Computed values

Calculations on OH⁻-induced splitting of WO2(OH)-OWO2OH (WO3 model cluster) at its W–O bond under aqueous conditions (hydrolysis reaction, 2 additional explicit waters, etchant concentration 1 mol/L) with LC-ωPBE-D3(BJ)/SMD//B3LYP-D4 (remark: this method missed its lab check; in ωB97M-V/SMD it lies below a neighboring minimum, so is no barrier from that side; includes the metal's uptake of water; the metal may hold too few waters; forms with a further bridge, which can be much lower, were left out) yield a Gibbs energy of the transition state relative to the separated reactants (W-O breaks, 25 °C) of -97.7 kJ/mol.